Calculated properties

Within rev-vdW-DF2//r2SCAN+rVV10, the reaction MoCl5 → MoCl4* + Cl* at a full inhibitor layer of 1-hexyne (bound by BuCCH → C6H9* + ½ H2; 5.9 per nm²) on bare molybdenum(110) (1.54 nm² cell) (remark: not checked against measurements; a structure isn't fully relaxed; the top may be a constrained point on the way into the layer) is found to have an apparent activation energy relative to the separated reactants of 2.78 eV.
Within r2SCAN+rVV10, SiI4 on amorphous Al2O3 with 7.2 OH/nm² (coverage 0.90 per nm², intact) (remark: one small patch, and a learned potential made the glass; the surface is metastable, as it has a lower form; at best metastable, as a reacted form is lower in r2SCAN+rVV10) is found to have a net QTAIM charge of the adsorbate of 0.08 e and an adsorbate-induced shift of the vacuum level of 1.45 eV.
ε-dititanium nitride (r2SCAN structure) was studied in r2SCAN + Boltzmann transport with a constant mean free path (remark: not checked against measurements), where its transverse ordinary magnetoresistance Δρ/ρ0 (three-axis mean, B × mean free path = 100 T·nm) equals 1.2 %, its transverse ordinary magnetoresistance Δρ/ρ0 (three-axis mean, B × mean free path = 1000 T·nm) equals 37 %, its orbital LMR at B × MFP = 100 T nm (mean of three axes) equals 0.60 % and its orbital LMR at B × MFP = 1000 T nm (mean of three axes) equals 19 %.
Within r2SCAN+rVV10, an unsupported (10-10) nanosheet of 3 cation layers taken from the wurtzite polymorph of AlN (P6_3mc) (bare) (remark: the same calculation in HSE06 missed its lab check; it may have no barrier to the lower form; only metastable; the k-mesh can miss a band edge) is found to have an ionization energy (IE) from the bulk VBM to the mean vacuum level of the two faces of 6.33 eV.
β-molybdenum digermanide (r2SCAN structure) was studied in r2SCAN + Boltzmann transport with a constant mean free path (remark: this method missed its lab check; the mean Hall coefficient's sign depends on the scattering that is assumed; the bands' parts of the mean Hall coefficient nearly cancel, so unequal scattering could change even its sign), where its ordinary RH (B ∥ a, B → 0, 295 K) equals -23.8 ×10⁻¹⁰ m³/C, its normal Hall coefficient at 295 K in a weak magnetic field parallel to c (negative for n-type conduction) equals 41.2 ×10⁻¹⁰ m³/C and its directional mean of the ordinary Hall coefficient for ωcτ ≪ 1 at 295 K (RH < 0 for electrons) equals -2.12 ×10⁻¹⁰ m³/C.
interstitial oxygen in amorphous indium gallium oxide (In:Ga = 3:1) (at a site where it rests at charge 0 as a peroxide ion, with O bonded to In at 2.11 Å, In at 2.13 Å, and O bonded to In at 2.12 Å, Ga at 2.14 Å) was studied in hybrid DFT (HSE06) (remark: a learned potential made the glass; not checked against measurements, and a related check on crystals missed; one site in one model; includes a lasting rearrangement of the glass), where its (0/2-) CTL above the VBM equals 1.61 eV.
NH adsorbed on Ru(0001) precovered with 1 ML H in fcc hollows (coverage 0.99 per nm², intact) was studied in r2SCAN+rVV10 (remark: at best metastable, as a reacted form is lower in r2SCAN+rVV10; a bond of the surface opens), where its net QTAIM charge of the adsorbate equals -0.60 e, its adsorption-induced work function change equals -0.38 eV and its magnitude of the net Hirshfeld spin moment on the adsorbate equals 0.00 μB.
Within rev-vdW-DF2, the reaction Ta(NH2)Cl2* → Ta(NH2)Cl* + Cl* on N-terminated ε-TaN(10-11) (remark: this method puts whole depositions too far uphill) is found to have an energy of reaction with all species adsorbed separately of -0.53 eV.
Within transition-state theory on optB88-vdW//r2SCAN+rVV10, the reaction MoCl5 → MoCl4* + Cl* at a full inhibitor layer of acetic acid (bound by AcOH → C2H3O2* + ½ H2; 6.8 per nm²) on bare cobalt(0001) (1.47 nm² cell, gas at 10 Pa) (remark: not checked against measurements; a product has no bond to the surface, and might desorb; each molecule is taken to wait as the bound ion; from a constrained structure, not a true saddle; the adsorbed precursor is ionized, so this holds only at about one per cell; the inhibitors move aside, over an unknown barrier; the product can fall back, so it assumes a further step that takes 1 s; with estimated vibrations) is found to have a log10(r_net / s⁻¹) per site at 250 °C, competing reactions neglected of -9.0, a log10(r_net / s⁻¹) per site at 400 °C, competing reactions neglected of -9.6 and a log10(r_net / s⁻¹) per site at 550 °C, competing reactions neglected of -10.4.
a C dangling bond (three Si back bonds) near the interface of SiO2 with the polar faces of 4H-SiC (0.8 Å into the 4H-SiC from interface 2, the C face, (000-1), of 4H-SiC against SiO2, total charge 0, reaction: C• + H2O → C-OH + H) was studied in HISS + transition-state theory with a kT/h prefactor (remark: one path at one site in one model; not checked against measurements), where its decadic logarithm of the forward rate constant in 1/s, corrected for zero-point energy, at 125 °C equals -18.0, its decadic logarithm of the forward rate constant in 1/s, corrected for zero-point energy, at 400 °C equals -5.2, its log10 of the ZPE-corrected reverse rate constant in s⁻¹ at 125 °C equals -0.6 and its log10 of the ZPE-corrected reverse rate constant in s⁻¹ at 400 °C equals 5.2.
gaseous GaMe2(vinyl) (name: dimethyl(vinyl)gallium) was studied in ωB97M-V without VV10//ωB97X-D3(BJ), where its permanent dipole moment (PDM) equals 0.02 D.
HBr adsorbed on fluorinated monoclinic HfO2(001) with 7.6 bridging F per nm² (coverage 0.95 per nm², intact) was studied in r2SCAN+rVV10 (remark: one of several forms of this termination; the surface is metastable, as it has a lower form; at best metastable, as a reacted form is lower in r2SCAN+rVV10), where its shortest bond from adsorbate Br to surface Hf equals 3.04 angstrom and its largest Δr(Br–H) upon adsorption equals 0.012 angstrom.
Within r2SCAN+rVV10, wz-Ga0.75Sc0.25N with a cation-site Gd concentration of 4.17% (stress-free, one quasi-random Ga34Sc12Gd2N48 cell, lowest unconstrained path found for polarization reversal in 48 formula units) (remark: 4f levels left out) is found to have a transition-state cell volume normalized per cation site of 24.97 Å3, a transition-state c/a ratio of 1.578 and a calculated band gap (at the transition state) of 2.39 eV.
Within CCSD(T)//ωB97X-D3(BJ), the gas-phase dissociative electron attachment e⁻ + SnCl2Br → SnClBr + Cl⁻ (remark: not checked against measurements) is found to have a thermochemical threshold Eth(0 K) of -1.70 eV.
gaseous N2O was studied in ωB97X-D3(BJ), where its electric dipole magnitude equals 0.16 D.
a-In-Ga-Zn-O (In:Ga:Zn = 1:3:2) containing an H_i defect (168-atom sample no. 1, Fermi level at the conduction band minimum, against ½H2) was studied in DD-PBE0 (remark: a learned potential made the glass; not checked against measurements), where its ΔEf of the most stable configuration among the sites, q = +1 equals -0.31 eV and its minimum E_form over sites (q = -1, non-hydride structures omitted at q = -1) equals -0.11 eV.
An O atom (neighbours Ga at 1.82 Å (which has 4 O), Ga at 1.91 Å (4 O), Ga at 2.05 Å (5 O); 1.87 Å from the defect) at an O vacancy (charge +1; the missing O was bonded to 3 Ga; nearest metals Ga at 1.7 Å, Ga at 2.0 Å, Ga at 2.3 Å, Ga at 3.3 Å and Ga at 3.3 Å) in a-Ga2O3 was studied in DFT (r2SCAN) (remark: not checked against measurements; a learned potential made the glass; this form is never the stable one in HSE06), where its isotropic ¹⁷O hyperfine constant a_iso equals -58.8 MHz, its principal ¹⁷O HFCC (smallest in magnitude) equals -47.4 MHz, its principal value of A(¹⁷O) with the second-largest magnitude equals -47.7 MHz and its principal ¹⁷O HFCC (largest in magnitude) equals -81.3 MHz.
the gas-phase dissociation AlHPh → AlH + Ph was studied in ωB97M-V//ωB97X-D3(BJ) (remark: not checked against measurements), where its bond dissociation energy D_0 equals 2.27 eV.
cubic iridium (space group Fm-3m) (in biaxial tension in (111), equal strains in the plane, free along its normal) was studied in DFT-PBEsol (remark: not checked against measurements; in r2SCAN an instability sets in before the peak), where its ideal biaxial strength (first maximum of the true stress) equals 46.6 GPa and its biaxial engineering strain ε_peak corresponding to the peak stress equals 13 %.
Within collision-limit rate theory on ωB97M-V//ωB97X-D3(BJ), the gas-phase reaction HfI4 + SiH3OSiOSiH3 → Hf(SiI(OSiH3)2)I3 (second reactant: a molecular model of a twofold Si, which is a silylene; surface modeled: silica) (remark: not checked against measurements; no saddle was found, and the real rate may be far lower; the new group bends back onto the metal, which a surface may not allow; one step's saddle wasn't found in DFT; the bond is only partly broken in the product) is found to have a log₁₀ of the upper-bound fraction of reactive collisions at 200 °C (infinite-pressure limit) of -0.3, a log₁₀ of the upper-bound fraction of reactive collisions at 300 °C (infinite-pressure limit) of -1.0 and a log₁₀ of the upper-bound fraction of reactive collisions at 400 °C (infinite-pressure limit) of -1.7.
Within binary-encounter-Bethe (BEB) theory on Hartree-Fock orbitals with an ωB97M-V threshold, gaseous Hf(NMe2)3(OMe) (name: tris(dimethylamido)(methoxo)hafnium) (remark: not checked against measurements; Hartree-Fock's electronic state may differ from DFT's) is found to have a total cross section for ionization by electron impact at 8 eV of 0.0479 Å², a total cross section for ionization by electron impact at 10 eV of 0.708 Å², a total cross section for ionization by electron impact at 12 eV of 1.74 Å², a total cross section for ionization by electron impact at 15 eV of 4.30 Å², a total cross section for ionization by electron impact at 20 eV of 10.7 Å² and a total cross section for ionization by electron impact at 30 eV of 20.7 Å².
Si_Al in tetragonal Ru2Al3 (space group I4/mmm) (the 2a Al site) was studied in r2SCAN + defect scattering theory (remark: not checked against measurements), where its Tr(Δρ0)/(3c) (c → 0) equals 2.02 μΩ cm per at.%, its dilute-limit defect resistivity per at.% for current along a equals 0.668 μΩ cm per at.% and its out-of-plane (c-axis) residual resistivity per at.%, dilute limit equals 4.73 μΩ cm per at.%.
the exchange reaction HfI4(g) + Al(CH3)3(g) → Hf(CH3)I3(g) + Al(CH3)2I(g) was studied in PW6B95-D3(BJ)//ωB97X-D3(BJ) (remark: not checked against measurements), where its enthalpy change from reactants to products at 298 K equals 17.6 kJ/mol.
Aluminum-on-tungsten-site plus tungsten monovacancy pair in hexagonal Al5W (space group P6322) was studied in r2SCAN + transition-state theory with r2SCAN vibrations (remark: this method missed its lab check on diffusion in compounds; its lowest form is Al vacancy plus 2 × Al on W's site; uses lower magnetic states in which it wasn't relaxed), where its log10 D_defect (cm²/s) at 300 °C, in-plane (⊥ c) equals -41.0.
Within DFT (r2SCAN), Hf_Ni in orthorhombic nickel monosilicide (space group Pnma) (remark: not checked against measurements) is found to have a ΔEf relative to the most stable Hf site (Ni-rich limit set by E_f = 0 for a native defect) of 2.90 eV, a ΔEf relative to the most stable Hf site (Si-rich limit set by E_f = 0 for a native defect) of 0.00 eV and an E_f − E_f,min for Hf sites at mid-range chemical potentials of 0.79 eV.
Within transition-state theory on rev-vdW-DF2//r2SCAN+rVV10, HfCl4 adsorbed on a full inhibitor layer of benzenethiol (bound by PhSH + NH2* → C6H5S* + NH3; 3.4 per nm²), less one molecule per cell, on amorphous Si3N4 with 4.3 NH2 and 4.3 NH per nm² (1.16 nm² cell) (remark: not checked against measurements; one patch of a glass that a learned potential made; the slab has a lower form; with estimated vibrations) is found to have an Arrhenius desorption activation energy of the intact molecule at 250 °C of 1.12 eV, a lg(k_des/s⁻¹), molecular desorption, T = 150 °C of 5.2, a lg(k_des/s⁻¹), molecular desorption, T = 250 °C of 7.8 and a lg(k_des/s⁻¹), molecular desorption, T = 350 °C of 9.5.
an isolated pair of neutral Ar and Xe atoms (lowest electronic state found, relative to the separate atoms) was studied in scalar-relativistic PBE0 (remark: the same calculation in r2SCAN missed its lab check on noble gases' repulsion below 80 eV), where its V(r = 2 Å) equals 8.743 eV, its V(r = 2.2 Å) equals 4.863 eV, its V(r = 2.4 Å) equals 2.647 eV, its V(r = 2.6 Å) equals 1.409 eV, its V(r = 2.8 Å) equals 0.731 eV and its V(r = 3 Å) equals 0.369 eV.
a free-standing (010) slab of polar orthorhombic (Pca21) Hf0.5Zr0.5O2 with 6 cation layers (polar axis c, Hf and Zr in alternate planes, with 2 HF taken up on each face per 27 Å² cell) was studied in HSE06 on r2SCAN+rVV10 geometries (remark: not checked against measurements), where its surface energy σ (mean of both faces, relative to the crystal and free HF at 0 K) equals -0.84 J/m2, its energy measured from the monoclinic (P21/c) bulk and a reservoir of free HF at 0 K equals -165.2 meV per cation, its ΔE_bulk of the parent phase relative to the m-phase (P21/c) equals 66.5 meV per cation and its total-energy change on adsorption per HF added to the pristine slab (negative if stabilizing) equals -2.211 eV.
An O atom (bonded to 3 In and 1 Zn at 2.09 to 2.23 Å) in amorphous InGaZnO4 of low density (4.75 g/cm³) (defect-free, quenched sample 5) was studied in LAK on r2SCAN geometries (remark: such values missed their lab check; a learned potential made the glass; the sign means little, as η is near 1), where its C_Q(¹⁷O) equals -1.81 MHz.
Within r2SCAN+rVV10//rev-vdW-DF2, loss of one Cl atom from adsorbed SiCl2I to the surface, forming SiClI* and Cl*, on Si-terminated NbSi2(10-12) (remark: the same calculation in rev-vdW-DF2 missed its lab check) is found to have a forward activation barrier from the adsorbed reactant of 0.35 eV.
Within r2SCAN+rVV10, charge-compensated Ba-doped tetragonal HfO2 (P42/nmc) with Ba on 6.25% of cation sites and vacancies on 3.12% of O sites (clamped to the polar phase's (001) plane at +2% biaxial strain, in its own lowest orientation, one quasi-random Hf30Ba2O62 cell) (remark: the tetragonal cell is distorted, and is tetragonal only on average) is found to have a volume per cation of 34.76 Å3 and an average in-plane normal stress, (σ1 + σ2)/2, tension positive of 5.4 GPa.
Within DFT (r2SCAN), interstitial H in amorphous In-Ga-Zn oxide (In:Ga:Zn = 2:1:1) (charge -1, as a hydroxyl whose O is bonded to Ga at 1.91 Å, Zn at 2.00 Å, In at 2.47 Å, with the next O 2.07 Å from H) (remark: a learned potential made the glass; this method's wavenumbers just missed their lab check) is found to have an O-H stretching mode frequency (harmonic) of 3449 cm^-1, an O–H bond length of 0.981 angstrom and a QB(H) of 0.58 e.